GaIn2As3 (P21), neutral As_i, 24-atom supercell by r²SCAN+D4 => total spin moment ms of the cell 0.916 μB, largest on-site spin moment 0.162 μB
antifluorite lithia, Sc_Li, 1/32 substitution by DFT-LDA (remark: doubtful: the moment doesn't fit the electron count, so bands are partly filled on this k-mesh) => total spin moment ms of the cell 1.408 μB, largest on-site spin moment 0.292 μB
K5AuO2Te (P4/mmm), neutral K vacancy (10-fold site), 36-atom cell by optB86b-vdW => total spin moment ms of the cell 0.999 μB, largest on-site spin moment 0.093 μB
scheelite-type calcium molybdenum oxide (I41/a), Al_Mo, x_Al = 12.5% by EV93 => total spin moment ms of the cell 2.973 μB, largest on-site spin moment 0.543 μB